Simulation summary

## KGd$_{2}$YO$_{4}$I$_{2}$ (P4/mmm)
r²SCAN+rVV10 results
volume: 21 A^3/atom

## Na$_{2}$BaPb$_{2}$TeSe$_{3}$ (R3m)
r²SCAN+rVV10 results
volume: 31 A^3/atom

## GdAg$_{24}$InAl$_{6}$F$_{48}$ (P$\bar{1}$)
DFT-r2SCAN results
volume: 13 A^3/atom

## Hf$_{4}$AsN$_{4}$Te (P$\bar{3}$m1)
DFT-r2SCAN results
volume: 16 A^3/atom